DFT results

GaAs, titanium at the gallium position, 1×10²⁰ cm⁻³ of defects in the +1 charge state, neglecting phonon-carrier scattering
functional: r2SCAN + T-matrix and Boltzmann transport
remark: this method missed its lab check on dopants that give free carriers; the defect's scattering is probably a little low
lattice thermal conductivity suppression (1 − κ<sub>L</sub>/κ<sub>L</sub>,0) at 300 K: 35 %
additional thermal resistivity at 300 K: 12 m K/kW

cubic diamond (C), boron interstitial defect, neutral charge state, 1 unpaired electron, defect concentration 1 × 10²⁰ cm⁻³
functional: PBEsol (partly with r2SCAN force constants) + T-matrix and Boltzmann transport
remark: the same calculation in r2SCAN missed its lab check; leaves out scattering by the defect's spin or reorientation; from a small supercell, whose images affect the defect strongly
lattice thermal conductivity suppression (1 − κ<sub>L</sub>/κ<sub>L</sub>,0) at 300 K: 73 %
additional thermal resistivity at 300 K: 1.1 m K/kW

cubic BAs (space group F-43m), N on As's site, neutral, 1e20 defects/cm³
functional: r2SCAN + T-matrix and Boltzmann transport
remark: this method missed its lab check
lattice thermal conductivity suppression (1 − κ<sub>L</sub>/κ<sub>L</sub>,0) at 300 K: 85 %
additional thermal resistivity at 300 K: 3.9 m K/kW

alpha-Al<sub>2</sub>O<sub>3</sub>, chromium at the aluminum position, neutral defect with 3 unpaired electrons, concentration 1 × 10²⁰ cm⁻³, directionally averaged
functional: HSE06 (partly with r2SCAN force constants) + T-matrix and Boltzmann transport
remark: the same calculation in r2SCAN missed its lab check; leaves out scattering by the defect's spin or reorientation
lattice thermal conductivity suppression (1 − κ<sub>L</sub>/κ<sub>L</sub>,0) at 300 K: 5.1 %
additional thermal resistivity at 300 K: 1.4 m K/kW

Ge, substitutional gold dopant, 1×10²⁰ cm⁻³ of defects in the -1 charge state, neglecting phonon-carrier scattering
functional: HSE06 (partly with r2SCAN force constants) + T-matrix and Boltzmann transport
remark: the same calculation in r2SCAN missed its lab check on dopants that give free carriers; rough, as its electronic state depends on the k-points; the force constants are rough
lattice thermal conductivity suppression (1 − κ<sub>L</sub>/κ<sub>L</sub>,0) at 300 K: 65 %
additional thermal resistivity at 300 K: 27 m K/kW

4H-SiC (space group P63mc), Sr on Si's site, 4H polytype, quasi-cubic (k) Si site, charge -2, no free-carrier scattering, 1e20 defects/cm³, averaged over directions
functional: HSE06 (partly with r2SCAN force constants) + T-matrix and Boltzmann transport
remark: the same calculation in r2SCAN missed its lab check on dopants that give free carriers; the defect's scattering is probably a little low; may not be converged in the phonon mesh; from a small supercell, whose images affect the defect strongly
lattice thermal conductivity suppression (1 − κ<sub>L</sub>/κ<sub>L</sub>,0) at 300 K: 69 %
additional thermal resistivity at 300 K: 4.7 m K/kW

ZnInGaO<sub>4</sub> (space group R3m), tin at the zinc position, modeled as ordered, 1 x 10^20 defects per cm^3 of charge +2, ignoring phonon scattering by free carriers, mean over all directions
functional: PBEsol (partly with r2SCAN force constants) + T-matrix and Boltzmann transport
remark: the same calculation in r2SCAN missed its lab check on dopants that give free carriers; the defect's scattering is probably a little low; the real, disordered material conducts heat much less well; probably a little high, from the phonon mesh
lattice thermal conductivity suppression (1 − κ<sub>L</sub>/κ<sub>L</sub>,0) at 300 K: 12 %
additional thermal resistivity at 300 K: 6.1 m K/kW

ZnO, phosphorus at the oxygen position, direction-averaged, q = -1, n<sub>def</sub> = 1e20 cm⁻³, carrier-phonon scattering not included
functional: PBEsol (partly with r2SCAN force constants) + T-matrix and Boltzmann transport
remark: the same calculation in r2SCAN missed its lab check on dopants that give free carriers; the defect's scattering is probably a little low; the change in the bonds probably reaches beyond the atoms calculated
lattice thermal conductivity suppression (1 − κ<sub>L</sub>/κ<sub>L</sub>,0) at 300 K: 31 %
additional thermal resistivity at 300 K: 9.7 m K/kW

AlN, manganese interstitial defect, direction-averaged, q = +1, n<sub>def</sub> = 1e20 cm⁻³, carrier-phonon scattering not included
functional: HSE06 (partly with r2SCAN force constants) + T-matrix and Boltzmann transport
remark: the same calculation in r2SCAN missed its lab check on dopants that give free carriers; the defect's scattering is probably a little low
lattice thermal conductivity suppression (1 − κ<sub>L</sub>/κ<sub>L</sub>,0) at 300 K: 47 %
additional thermal resistivity at 300 K: 2.6 m K/kW

AlSb, magnesium at the aluminum position, 1×10²⁰ cm⁻³ of defects in the -1 charge state, neglecting phonon-carrier scattering
functional: r2SCAN + T-matrix and Boltzmann transport
remark: this method missed its lab check on dopants that give free carriers; the defect's scattering is probably a little low
lattice thermal conductivity suppression (1 − κ<sub>L</sub>/κ<sub>L</sub>,0) at 300 K: 43 %
additional thermal resistivity at 300 K: 12 m K/kW

InP, tantalum at the indium position, 1×10^20 uncharged defects per cm³, each with 2 unpaired electrons
functional: HSE06 (partly with r2SCAN force constants) + T-matrix and Boltzmann transport
remark: the same calculation in r2SCAN missed its lab check; leaves out scattering by the defect's spin or reorientation; from a small supercell, whose images affect the defect strongly
lattice thermal conductivity suppression (1 − κ<sub>L</sub>/κ<sub>L</sub>,0) at 300 K: 37 %
additional thermal resistivity at 300 K: 8.3 m K/kW

Si, substitutional sulfur dopant, 1×10²⁰ cm⁻³ of defects in the +2 charge state, neglecting phonon-carrier scattering
functional: r2SCAN + T-matrix and Boltzmann transport
remark: this method missed its lab check on dopants that give free carriers
lattice thermal conductivity suppression (1 − κ<sub>L</sub>/κ<sub>L</sub>,0) at 300 K: 25 %
additional thermal resistivity at 300 K: 2.0 m K/kW

MgO, barium at the magnesium position, neutral defects at 1e20 cm⁻³
functional: HSE06 (partly with r2SCAN force constants) + T-matrix and Boltzmann transport
remark: the same calculation in r2SCAN missed its lab check
lattice thermal conductivity suppression (1 − κ<sub>L</sub>/κ<sub>L</sub>,0) at 300 K: 38 %
additional thermal resistivity at 300 K: 11 m K/kW

BN (space group F-43m), fluorine at the nitrogen position, net charge +1, 1 unpaired e⁻, 1E20 defects/cc, free-carrier scattering omitted
functional: r2SCAN + T-matrix and Boltzmann transport
remark: this method missed its lab check on dopants that give free carriers; the defect's scattering is probably a little low; leaves out scattering by the defect's spin or reorientation; rough, as an atom is too loosely held to be harmonic
lattice thermal conductivity suppression (1 − κ<sub>L</sub>/κ<sub>L</sub>,0) at 300 K: 61 %
additional thermal resistivity at 300 K: 1.9 m K/kW

bixbyite In<sub>2</sub>O<sub>3</sub>, lithium at the indium position, indium site of C2 point symmetry, charge q = -2, scattering from mobile carriers omitted, [defect] = 1 × 10²⁶ m⁻³
functional: PBEsol (partly with r2SCAN force constants) + T-matrix and Boltzmann transport
remark: the same calculation in r2SCAN missed its lab check on dopants that give free carriers; the defect's scattering is probably a little low; the change in the bonds probably reaches beyond the atoms calculated; rough, as an atom is too loosely held to be harmonic
lattice thermal conductivity suppression (1 − κ<sub>L</sub>/κ<sub>L</sub>,0) at 300 K: 16 %
additional thermal resistivity at 300 K: 15 m K/kW

GaP, sulfur at the phosphorus position, 1×10²⁰ cm⁻³ of defects in the +1 charge state, neglecting phonon-carrier scattering
functional: PBEsol (partly with r2SCAN force constants) + T-matrix and Boltzmann transport
remark: the same calculation in r2SCAN missed its lab check on dopants that give free carriers; the defect's scattering is probably a little low
lattice thermal conductivity suppression (1 − κ<sub>L</sub>/κ<sub>L</sub>,0) at 300 K: 21 %
additional thermal resistivity at 300 K: 2.7 m K/kW